Simulation summary

According to r2SCAN+rVV10, the band of the O-H stretch of weakly hydrogen-bonded OH bonded to Si (2 modes per cell) at the reacting site before the step O-H* + O-HfBr3* → (O)2HfBr2* + HBr (earlier: HfBr4 binds at O-H and loses Br as HBr) on a-SiO₂ (4.1 OH/nm²) (cell covering 1.5 square nanometres) (remark: such values missed their lab check in r2SCAN+rVV10; one small patch, and a learned potential made the glass) has a harmonic wavenumber (intensity-weighted mean) of 3708 cm-1 and a harmonic wavenumber with D in place of H of 2701 cm-1.